DFT results

* amorphous mixed oxide of indium, gallium and zinc in the atomic proportions 4:1:1, O atom (bonded to 2 In and 1 Ga; 2.85 Å from the defect) at an O vacancy holding two H (charge 0; as two H on metals; the missing O was bonded to 3 In and 1 Zn; nearest metals In at 2.2 Å, Zn at 2.2 Å, In at 2.3 Å, In at 2.5 Å and Ga at 3.2 Å): DFT (r2SCAN) (remark: not checked against measurements; a learned potential made the glass; with the core hole its sign may differ) ΔEB(O 1s, initial state) with respect to the pristine-film O average 0.07 eV, ΔEB(O 1s, initial state) with respect to the same site in the defect-free cell -0.01 eV
* amorphous Ga-Zn oxide (Ga:Zn = 2:1), O atom (bonded to 3 Ga; 3.51 Å from the defect) at an O vacancy (charge +2; the missing O was bonded to 3 Ga; nearest metals Ga at 1.9 Å, Ga at 1.9 Å, Ga at 2.1 Å, Ga at 3.2 Å and Zn at 3.5 Å): DFT (r2SCAN) (remark: not checked against measurements; a learned potential made the glass; includes a lasting rearrangement of the glass; without the cell's charged background, about 0.2 eV higher per unit of positive charge; with the core hole its sign may differ) ΔEB(O 1s, initial state) with respect to the pristine-film O average -0.36 eV, ΔEB(O 1s, initial state) with respect to the same site in the defect-free cell -0.73 eV